Computed values

| compound | symmetry | system | method | result | measured |
|---|---|---|---|---|---|
| monoclinic MgGeO3 | Cm | Ge-site Ga (6-fold site), sublattice concentration 1/6 | GGA-PBEsol | calculated energy gap between occupied and unoccupied states 0.000 eV | - |
| beta-Li2SO4(001) surface | P2_1/c | 7.9 Å thick layer | r2SCAN meta-GGA | surface energy γ 0.31 J m⁻² | - |
| beta-Sn(001) surface | I4_1/amd | 4.0 Å thick layer | GGA-PBE | surface energy γ 0.45 J m⁻² | Sn (I41/amd): mean surface energy = 0.673 J/m² (at melting point, in vacuum, zero creep) |
| monoclinic hafnium zirconium selenide (Hf2ZrSe6) | C2/m | - | HSE06@PBE | calculated E_gap 0.95 eV | - |